{"formula": "AuFePd₃(001)", "sg": "C2/c, No. 15", "case": "9.0-Å-thick slab", "xc": "PBEsol", "magnetic moment [Bohr magnetons per atom]": 0.8}
{"formula": "Au₅CoInSn", "sg": "Pm, No. 6", "xc": "HISS", "magnetic moment [Bohr magnetons per atom]": 0.2}
{"formula": "CoNiPt₄(110)", "sg": "P4/mmm, No. 123", "case": "5.7-Å-thick slab", "xc": "AM05", "magnetic moment [Bohr magnetons per atom]": 0.6}
{"formula": "Ni₂Pd₄Pt₃", "sg": "Fmm2, No. 42", "xc": "HSE06", "magnetic moment [Bohr magnetons per atom]": 0.5}
{"formula": "AlMn₂Si(110)", "sg": "P4/mmm, No. 123", "case": "4.1-Å-thick slab", "xc": "PBEsol", "magnetic moment [Bohr magnetons per atom]": 1.2}
{"formula": "KPrS2", "sg": "R-3m", "case": "(11-20) surface, 4.1 Å film", "xc": "PBEsol", "magnetic moment [Bohr magnetons per atom]": 0.5}
{"formula": "CHfSiZr", "case": "film with its surfaces parallel to the (110) planes, about 12 Å thick, orientation given in the ordered crystal's axes, with titanium in place of the outermost silicon", "xc": "r2SCAN", "magnetic moment [Bohr magnetons per atom]": 0.2}
{"formula": "FeN₂", "sg": "Pnnm, No. 58", "xc": "HSE06", "magnetic moment [Bohr magnetons per atom]": 0.0}